Formula; Symmetry; System; Method; Remark; Result; expt.
orthorhombic Sr2Ge; -; at the lattice parameters of Sr2Si; MS2; -; hole mass (harmonic mean over directions) 0.318 m_e; -
CO2; P42/mnm; -; v2-sregTM; doubtful; hole mass (harmonic mean over directions) 3.033 m_e; -
anatase TiO2; -; -; GFN1-xTB (tight binding); doubtful; hole mass (harmonic mean over directions) 1.195 m_e; hole mass = 0.8 m_e (anatase)
BaP2O4H4; Ccce, No. 68; [001] axis strained uniaxially by +0.5%; r2SCAN+D4; -; hole mass (harmonic mean over directions) 1.510 m_e; -
SnPtS4; P2/c, No. 13; -; r²SCAN; -; "hole mass (harmonic mean over directions) 0.846 m_e; energy relative to the Imma order -11.39 meV/atom"; -
InSbCl6; C2/m, No. 12; -; r²SCAN; -; hole mass (harmonic mean over directions) 1.070 m_e; -
Li2C2N2SeS; P1, No. 1; P1 configuration, 67% heteroatomic pairs; PBEsol; -; "hole mass (harmonic mean over directions) 1.404 m_e; energy relative to the Pm order -0.347 meV/atom"; -
C12H6S6; C2/c; on the lattice of C12H6Se6; r2SCAN+D3(BJ); doubtful; hole mass (harmonic mean over directions) 4.419 m_e; -
InSO3H; P-1, No. 2; -; optB86b-vdW; doubtful; hole mass (harmonic mean over directions) 1.870 m_e; -
In2Sc3AlN6; Pm; -; LMBJ; -; hole mass (harmonic mean over directions) 0.506 m_e; -
CaGa2Se2Te2; Cccm, No. 66; -; PBEsol; -; hole mass (harmonic mean over directions) 0.501 m_e; -
Li3TaO4; Pmn2_1, No. 31; at a pressure of 7.5 GPa; GLLB-SC; doubtful; hole mass (harmonic mean over directions) 2.502 m_e; -
SrCaSi4O10; P1; -; PBEsol; doubtful; hole mass (harmonic mean over directions) 2.491 m_e; -
C8H8OSe2; P-1, No. 2; at a pressure of 0.5 GPa; rVV10; doubtful: the cell isn't fully relaxed; hole mass (harmonic mean over directions) 2.184 m_e; -
Sn3Br4I2; P-3m1; +1% biaxial strain in the (0001) plane; LDA; doubtful; hole mass (harmonic mean over directions) 1.050 m_e; -
Ga3AlSe3S; P3m1; -; rev-vdW-DF2; -; hole mass (harmonic mean over directions) 0.351 m_e; -
In2ZrSnF10; C2/m, No. 12; -; r²SCAN; doubtful; hole mass (harmonic mean over directions) 1.409 m_e; -
Sr2CuGaO3S; P4/nmm, No. 129; -; r²SCAN; -; hole mass (harmonic mean over directions) 1.051 m_e; -
LiCd2InSe4; I-42m, No. 121; under biaxial strain of +3% in the (001) plane, other dimensions fixed; vdW-DF; -; hole mass (harmonic mean over directions) 0.367 m_e; -
Na2SeS; P6_3mc, No. 186; under biaxial strain of +1.6% in the (10-10) plane; LDA; -; "hole mass (harmonic mean over directions) 0.522 m_e; energy relative to the unstrained cell 1.294 meV/atom; mean in-plane stress, positive in tension 0.771 GPa"; -
C14H8Fe2N6O4S4; P-1; at 6 GPa; r2SCAN+D3(BJ); doubtful; hole mass (harmonic mean over directions) 1.754 m_e; -
GaBr2I; C2/m, No. 12; at a pressure of 6 GPa; rev-vdW-DF2; -; hole mass (harmonic mean over directions) 0.893 m_e; -
MgCd2Zn4Te7; R3m, No. 160; at a pressure of 2 GPa; r²SCAN; -; hole mass (harmonic mean over directions) 0.326 m_e; -
LuGaH4F2; I4/mmm, No. 139; -; r²SCAN; doubtful; hole mass (harmonic mean over directions) 0.498 m_e; -
rhombohedral S; R-3; +1.5% biaxial strain in the (0001) plane; MGGAC; doubtful; hole mass (harmonic mean over directions) 2.931 m_e; -
ZnHgS2; P2_1/m, No. 11; at the lattice parameters of CdHgS2; GLLB-SC; -; hole mass (harmonic mean over directions) 0.424 m_e; -
AlBN2; P-4m2, No. 115; under biaxial strain of -3% in the (110) plane; WC; doubtful; hole mass (harmonic mean over directions) 0.943 m_e; -
ZrMo2O8; P-3m1, No. 164; at a pressure of 4.5 GPa; SCAN+rVV10; -; hole mass (harmonic mean over directions) 2.320 m_e; -
BiS2; C2/m, No. 12; [001] axis strained uniaxially by -0.8%; rev-vdW-DF2; -; "hole mass (harmonic mean over directions) 0.320 m_e; energy relative to the unstrained cell 0.268 meV/atom; uniaxial stress, positive in tension -0.369 GPa"; -
MgAg2SiTe4; I-42m, No. 121; -1.5% strain along [110], no Poisson relaxation; N12; -; "hole mass (harmonic mean over directions) 0.244 m_e; energy relative to the unstrained cell 1.625 meV/atom; uniaxial stress, positive in tension -1.019 GPa"; -
CaS2; C2/c, No. 15; -; r²SCAN; doubtful; hole mass (harmonic mean over directions) 1.146 m_e; -
SrZnSSe; R3m, No. 160; -; r²SCAN; -; hole mass (harmonic mean over directions) 0.486 m_e; -